Calculations on beta-SeO2 [Pmc21] (-0.8% biaxial strain in the (001) plane) with r2SCAN+D3(BJ) yield a minimum optical phonon frequency ω_min at the Γ point (imaginary modes negative) of 48.48 1/cm.